Holes in C2H6KN4O4P [Fdd2] was studied in r2SCAN + spin-orbit coupling (remark: The holes are so heavy that they may hop rather than move in bands, which the calculation assumes), where its S (300 K, doping 1e+18 cm⁻³) equals 785 uV/K, its S (300 K, doping 1e+19 cm⁻³) equals 587 uV/K, its S (300 K, doping 1e+20 cm⁻³) equals 388 uV/K and its S (300 K, doping 1e+21 cm⁻³) equals 189 uV/K.
Within r2SCAN+rVV10, Pb3O(BO3)F [Pbcm] is found to have an average on-site IFC (Pb) of 135 N/m, an average on-site IFC (B) of 585 N/m, an average on-site IFC (O) of 250 N/m and an average on-site IFC (F) of 28 N/m.
ZrS2 [P6_3mc] was studied in r2SCAN and r2SCAN+rVV10 (remark: signs depend on the cell's orientation), where its r33 Pockels coefficient equals 1.56 pm/V, its r51 Pockels coefficient equals -1.16 pm/V and its r13 Pockels coefficient equals -0.01 pm/V.
Within r2SCAN and r2SCAN+rVV10, In2Se2S [I41md] is found to have a high-frequency dielectric constant of 4.93, a lattice contribution to the static dielectric constant of 3.01, a RI of 2.22, a double refraction of 0.047, a reflectivity below the band gap of 0.143 and an electronic part of the polarisability (αel) of 22.3 Å³ per formula unit.